First-principles data

We ran r2SCAN+rVV10 on the reaction GeCl2(g) + Cl* → GeCl3* (insertion in a surface bond) at a surface Sn atom next to Ge on Cl-covered Ge(001)-2×1 (2.56 nm² cell) and found that its Ge-Sn bond length of the newly formed bond in the product is 2.63 Å and its Ge-Cl bond length of the newly formed bond in the product is 2.15 Å.